## TiSi2O6 in No. 21, nitrogen incorporated on the oxygen sublattice (next to 2 Si), doped with 16.7% nitrogen
DFT-r2SCAN results
calculated max. energy gap near EF: 1.987 eV
calculated gap between the highest occupied and lowest unoccupied levels: 1.254 eV

## ZrO2 in No. 137, (100) surface plane, d_slab = 5.4 Å
DFT-PBEsol results
specific surface energy: 1.77 J/m^2
expt.: ZrO2 (tetragonal, P42/nmc): mean surface energy 0.9 J/m² (nanostructure, surface enthalpy, nanocrystalline samples, area from XRD crystallite size, oxide melt solution calorimetry)